DFT results

orthorhombic Lu3ScS3O4 [Amm2] by r2SCAN meta-GGA -> ΔE_f -3.10 eV atom⁻¹
MgSnF6 [R-3] by r2SCAN meta-GGA -> crystal density 4.699 g/cm3, nearest-neighbor distance averaged over all atoms 2.026 Å, lattice constant a 6.677 Å, unit-cell edge length c 7.057 Å, average distance from the Mg site to its 12 nearest neighbors 2.573 Å